Simulation summary

crystal; system; method; remark; metal off-centring along the M–O chain axis [angstrom]
single NbOCl2 sheet adopting the NbOI2 crystal structure; relaxed from an initially polar configuration at a biaxial strain of -1%; r²SCAN+rVV10; this method missed its lab check; 0.078